First-principles data

## silicon-I, In_Si-B_Si pair, charge -1, spin 1/2, about C3v symmetry, nucleus: Si with 1 B at 2.04 Å and 3 Si at 2.39 Å, 2.04 Å from the atom with the most spin, mean of 3 alike
r²SCAN on HSE06 geometries results
remark: the isotropic part lacks core polarization
isotropic hyperfine constant a(²⁹Si): 12.3 MHz
axial component b of the ²⁹Si hyperfine tensor (A∥ = a + 2b): -0.95 MHz

## 3C-silicon carbide [F-43m, No. 216], v_Si-O_C pair, 3C polytype, charge 0, spin 1, about C3v symmetry, nucleus: Si with 4 C at 1.88 to 1.89 Å, 4.66 Å from the atom with the most spin, mean of 6 alike
HSE results
remark: the isotropic part lacks core polarization
isotropic hyperfine constant a(²⁹Si): -1.57 MHz
axial component b of the ²⁹Si hyperfine tensor (A∥ = a + 2b): -0.44 MHz

## β-silicon nitride [P63/m, No. 176], v_N-P_Si pair, charge -1, spin 1/2, on the N site with 3 Si at a mean 1.74 Å, about C1 symmetry, nucleus: Si with 4 N at 1.72 to 1.74 Å, 5.4 Å from the atom with the most spin
r²SCAN on HSE06 geometries results
remark: this charge is never the stable one; the isotropic part lacks core polarization
isotropic hyperfine constant a(²⁹Si): -32.4 MHz
axial component b of the ²⁹Si hyperfine tensor (A∥ = a + 2b): -1.68 MHz